## InGaZnO4 (R3m) with Zr on 11.1% of the Ga sites (1.4×10²¹ cm⁻³), crystal with Ga and Zn in separate layers, periodic array of neutral dopants, at the undoped r2SCAN lattice, no spin-orbit coupling
TASK on r²SCAN geometries results
remark: not checked against measurements
host-core-aligned shift of the valence band maximum (VBM) with doping: -0.064 eV
valence-band-edge spectral weight after doping: 96 %
Zr contribution to the valence band maximum: 0.2 %
shift of the conduction band minimum on doping, referenced to the host atomic cores: 0.022 eV
remaining spectral weight at the bottom of the conduction band: 96 %
proportion of the CBM wavefunction residing on Zr: 0.8 %

## product complex of the gas-phase protolysis Ru(dmpd)2 + HCl → Ru(dmpd)Cl + Hdmpd, singlet; Hdmpd: 2,4-dimethyl-1,3-pentadiene, dmpd: 2,4-dimethylpentadienyl
PBE0-D3(BJ)//ωB97X-D3(BJ) results
remark: not checked against measurements
298 K enthalpy referenced to the isolated reactants: -58.8 kJ mol⁻¹